BiSc6S4 (Cmcm)
functional: r2SCAN meta-GGA
shear modulus G: 43.2 GPa
Young's modulus (Y): 112 GPa
ν: 0.30
density: 4.65 g cm⁻³
B: 91.0 GPa
universal anisotropy factor AU: 0.47

Ba2La3S6 (C2/m)
functional: r²SCAN+rVV10
shear modulus G: 27.3 GPa
Young's modulus (Y): 69.5 GPa
ν: 0.27
density: 4.33 g cm⁻³
B: 51.1 GPa
universal anisotropy factor AU: 0.93

Sr2Ir2Si2B (C2/m)
functional: r2SCAN meta-GGA
shear modulus G: 41.7 GPa
Young's modulus (Y): 104 GPa
ν: 0.25
density: 7.28 g cm⁻³
B: 62.0 GPa
universal anisotropy factor AU: 1.6

Y2SbP (R-3m)
functional: r²SCAN+rVV10
shear modulus G: 49.8 GPa
Young's modulus (Y): 123 GPa
ν: 0.24
density: 5.29 g cm⁻³
B: 77.4 GPa
universal anisotropy factor AU: 0.77

CaPdZnGe2 (I-4m2)
functional: r2SCAN meta-GGA
shear modulus G: 37.9 GPa
Young's modulus (Y): 99.2 GPa
ν: 0.31
density: 6.38 g cm⁻³
B: 85.1 GPa
universal anisotropy factor AU: 0.34

PdAuZn6 (P4/mmm)
functional: r2SCAN meta-GGA
shear modulus G: 37.7 GPa
Young's modulus (Y): 103 GPa
ν: 0.36
density: 10.1 g cm⁻³
B: 125 GPa
universal anisotropy factor AU: 1.7

TiNbMn (I4mm)
functional: r2SCAN meta-GGA
shear modulus G: 65.2 GPa
Young's modulus (Y): 174 GPa
ν: 0.34
density: 7.28 g cm⁻³
B: 179 GPa
universal anisotropy factor AU: 1.5

LaAlV2O8 (P-3m1)
functional: r2SCAN meta-GGA
shear modulus G: 42.6 GPa
Young's modulus (Y): 114 GPa
ν: 0.34
density: 4.03 g cm⁻³
B: 117 GPa
universal anisotropy factor AU: 0.75

Hf3ZrAu2 (P4mm)
functional: r2SCAN meta-GGA
shear modulus G: 60.1 GPa
Young's modulus (Y): 157 GPa
ν: 0.31
density: 13.8 g cm⁻³
B: 138 GPa
universal anisotropy factor AU: 0.58

LiAl(NH2)4 (P2_1/c)
functional: r²SCAN+rVV10
shear modulus G: 9.5 GPa
Young's modulus (Y): 24.0 GPa
ν: 0.25
density: 1.39 g cm⁻³
B: 16.3 GPa
universal anisotropy factor AU: 0.94

RbCO3 (C2/c)
functional: r2SCAN meta-GGA
shear modulus G: 8.8 GPa
Young's modulus (Y): 23.9 GPa
ν: 0.35
density: 3.13 g cm⁻³
B: 24.7 GPa
universal anisotropy factor AU: 3.2

SrAg2Al (R-3m)
functional: r2SCAN meta-GGA
shear modulus G: 23.9 GPa
Young's modulus (Y): 61.5 GPa
ν: 0.29
density: 5.55 g cm⁻³
B: 46.3 GPa
universal anisotropy factor AU: 1.1